First-principles data

According to r²SCAN, a neutral zinc vacancy defect (Vac(Zn)) in tetragonal Ti-Ni-Zn compound Ti2Ni9Zn [P4/mmm] (48-atom cell, from the pure elements) has a formation energy of 2.5 eV. According to r²SCAN, orthorhombic Ti-Nb-Co-Cu compound Ti3NbCo4Cu2 [Amm2] (remark: doubtful: the cell and its end members may not have kept one structure) has an energy of mixing from Ti2Co2Cu and Nb2Co2Cu in the P4/mbm structure of 1.784 meV/atom. According to MS-PBEl, neutral antisite palladium on the gold sublattice (Pd(Au)) (site 2 of 2) in hexagonal Pd-Au-Sn compound PdAu6Sn [P-6m2] (24-atom cell) has a density of states within about 0.4 eV of the Fermi level of 0.363 states/eV per atom. According to SevenNet-0 (machine-learned potential), monoclinic cesium silver bismuth chloride (CsAgBiCl6) [C2] has a lowest optical phonon at the zone centre (negative if imaginary) of 27.78 cm⁻¹. At the LDA level, the (010) surface of Sc3NiCu2 [Cmmm] (20.2 Å film) shows a density of states within about 0.2 eV of the Fermi level of 0.822 states/eV per atom. At the HSE06 level, gallium-site cadmium (Cd(Ga)) in orthorhombic Ba-Pt-Ga compound Ba2Pt5Ga4 [Fmmm] (1 in 12) shows a density of states within about 0.4 eV of the Fermi level of 0.299 states/eV per atom. At the r²SCAN level, TaMn2B4 [Immm] shows a net magnetic moment of 0.6 μB/atom. At the SevenNet-l3i5 (machine-learned potential) level, tetragonal V-Cr compound V8Cr [I4/mmm] shows a formation energy of 0.0 eV/atom. According to HSE06, germanium-site sulfur (S(Ge)) in rhombohedral GeAs2Te4 [R-3m] (1 in 4) has a theoretical gap between filled and empty levels of 0.000 eV. At the TM level, a (1 0 0)-oriented orthorhombic Y-Au compound YAu surface [Cmcm] (5.5 Å film) (remark: doubtful: it includes the strain energy of another functional's geometry) shows a surface energy of 1.3 J/m2. According to SCAN+rVV10, orthorhombic HfNAt [Pmmn] has a mean electron effective mass of 0.39 m_e. According to PET-OMat-S (machine-learned potential), magnesium-site aluminum (Al(Mg)) (site 1 of 3) in monoclinic magnesium cadmium zinc sulfide (Mg3CdZn2S6) [Cm] (1 in 9) has a substitution energy of 1.1 eV.